Formula  Symmetry  Case  Functional  E_f [eV]
MgIrZn  C2/m  neutral Zn-on-Mg antisite, 36-atom cell, from the pure elements  PBEsol  0.80